- the aqueous cleavage of the Si-O bond of SiF3-OB(OH)2 (a cluster model of borosilicate glass) by H3PO4, 3 further explicit waters, etchant at 1 mol/L, associative path: PBE0-D3(BJ)/SMD//B3LYP-D4 (remark: this method missed its lab check) ΔG for forming the first intermediate, an adduct, from the separate reactants at 25 °C -1.1 kJ/mol
- gaseous NO3, name: the neutral radical of the nitrato ligand: binary-encounter-Bethe (BEB) theory on G0W0 levels//ωB97X-D3(BJ) (remark: not checked against measurements) ionization rate constant Kiz for Maxwellian electrons at Te = 2 eV 2.8e-17 m³/s, ionization rate constant Kiz for Maxwellian electrons at Te = 3 eV 3.8e-16 m³/s, ionization rate constant Kiz for Maxwellian electrons at Te = 5 eV 3.7e-15 m³/s, ionization rate constant Kiz for Maxwellian electrons at Te = 10 eV 2.6e-14 m³/s